Formula, Space group, Case, Method, Remark, Result, experimental value
MoP, P3m1, "K substituting for Mo, 1 in 18", SCAN+rVV10, -, D(E) averaged from about 0.4 eV below to about 0.4 eV above EF 0.370 states/eV per atom, -
Al2Ga6N3As5, "P1, No. 1", "neutral As interstitial, 32-atom supercell", r2SCAN, -, largest atomic shift in the host crystal 1.171 angstrom, -
Nb4O5, "P42/nmc, No. 137", "Mg incorporated on the Nb sublattice, 1 of 16 replaced", HSE06, doubtful: it includes the strain energy of another functional's geometry, substitution energy E_sub 0.37 eV, -
Ba3ZnN2O, P4/mmm, -, evGW0@r2SCAN, -, calculated maximum gap around the Fermi energy 0.810 eV; calculated gap between the highest occupied and lowest unoccupied levels 0.810 eV, -
Sn3Au3Sr, "Pmmn, No. 59", -, PBEsol, -, V/N 23.5 Å³/atom, -
Fe4SiGe3, "Im-3m, No. 229", -, PBEsol, -, D(E) averaged from about 0.4 eV below to about 0.4 eV above EF 0.591 states/eV per atom; GH 69.98 GPa; Hill-averaged Young's modulus 190.0 GPa; highest zone-center phonon frequency of the computed cell 324.3 cm-1; FeSi–FeGe mixing energy (Pm-3m endmembers as reference) 25.24 meV atom⁻¹; Poisson's ratio (Hill) 0.357, -
Al2GaIn3P6, "Pm, No. 6", "neutral Al vacancy defect (site 2 of 2), 24-atom supercell", PBEsol, doubtful, M_tot per cell 0.181 Bohr magnetons; maximum local spin moment 0.025 Bohr magnetons, -
ZnPd3Y2Si4, "P-4m2, No. 115", "Co incorporated on the Pd sublattice (4-fold site), 1 of 12 replaced", SevenNet-0 (machine-learned potential), -, substitution energy E_sub 0.70 eV, -
Ba3Si2As4, "C2/c, No. 15", "Sb incorporated on the As sublattice (next to 2 Si), 1 of 16 replaced", HSE06, -, lattice parameter a 9.645 angstrom; unit-cell edge length b 17.63 angstrom; length of lattice vector c 7.804 angstrom; average distance from the dopant site to its 2 nearest neighbors 2.599 angstrom; volume change per atom 1.059 %, -
Ti2CAs, "P63/mmc, No. 194", -, r2SCAN, -, D(E) averaged from about 0.4 eV below to about 0.4 eV above EF 0.545 states/eV per atom, -
zinc-blende beryllium monoxide, -, "S incorporated on the O sublattice, 1 of 27 replaced", HSE06, -, calculated maximum gap around the Fermi energy 6.966 eV; calculated gap between the highest occupied and lowest unoccupied levels 6.966 eV, "undoped BeO (P63mc): band gap = 10.5 eV (300 K, average over anisotropy)"
Au2CuNi8, "C2/m, No. 12", -, PET-OMat-S (machine-learned potential), -, E_form 0.06 eV/atom, -